Computed values

formula; space group; functional; result
sodium hydrogen selenate; I4̄; TASK; conduction-band effective mass 0.68 m_e
TaRh₄Al₅; P4/mmm; HISS+SOC; theoretical energy gap 0.00 eV